First-principles data

| Compound | Symmetry | Method | E_f [eV atom⁻¹] |
|---|---|---|---|
| Al8Ir2RhTi | P4/mmm, No. 123 | r2SCAN+D3(BJ)-ATM | -0.52 |
| Co5Hf | Cmmm, No. 65 | SevenNet-0 (machine-learned potential) | -0.12 |